Pb3In2O6 [No. 139] by AM05 => effective mass of electrons 0.46 mₑ